Simulation summary

P42/nmc tetragonal Hf0.5Zr0.5O2:(Al,F), Al on 3.12% of cation sites, F on 1.56% of anion sites, stress-free, one quasi-random Zr16Hf15AlO63F cell by r2SCAN+rVV10 → mean qB(Al) 2.60 e, mean qB(Hf) 2.74 e, mean qB(Zr) 2.70 e, mean qB(O) -1.36 e, mean qB(F) -0.88 e
rock salt AlN with Mg on 12.5% of the cation sites and Hf on 12.5% of the cation sites, stress-free, one quasi-random Al36Mg6Hf6N48 cell by r2SCAN+rVV10 → mean qB(Al) 2.53 e, mean qB(Hf) 2.40 e, mean qB(Mg) 1.71 e, mean qB(N) -2.41 e
Mg-Hf co-doped wurtzite AlN with 16.7% Mg and 16.7% Hf on the cation sites, (0001) film at 0% biaxial strain, one quasi-random Al32Mg8Hf8N48 cell by r2SCAN+rVV10 → mean qB(Al) 2.49 e, mean qB(Mg) 1.69 e, mean qB(Hf) 2.32 e, mean qB(N) -2.33 e
non-polar Pbcn phase of HfO2 with 6.25% of the cations replaced by Al and 1.56% of the O sites vacant for charge compensation, clamped to the polar phase's (001) plane at -1% biaxial strain, in its own lowest orientation, one quasi-random Hf30Al2O63 cell by r2SCAN+rVV10 → mean qB(Al) 2.60 e, mean qB(Hf) 2.73 e, mean qB(O) -1.39 e
wurtzite AlN with Sb on 8.33% of the cation sites, stress-free, one quasi-random Al44Sb4N48 cell by r2SCAN+rVV10 → mean qB(Al) 2.50 e, mean qB(Sb) 1.48 e, mean qB(N) -2.41 e
In-La co-doped wurtzite AlN with 8.33% In and 8.33% La on the cation sites, stress-free, one quasi-random Al40In4La4N48 cell by r2SCAN+rVV10 → mean qB(Al) 2.49 e, mean qB(In) 1.54 e, mean qB(La) 1.79 e, mean qB(N) -2.35 e
cubic zinc-blende AlN with 12.5% of the cations substituted by Ca and 12.5% by Zr, stress-free, one quasi-random Al36Ca6Zr6N48 cell by r2SCAN+rVV10 → mean qB(Al) 2.48 e, mean qB(Zr) 2.24 e, mean qB(Ca) 1.42 e, mean qB(N) -2.32 e